Computed values

When gaseous Te(SH)⁻ (singlet, anion of: (sulfanyl)tellurium) is calculated with ωB97X-D3(BJ), the Te–S distance is 2.438 Å.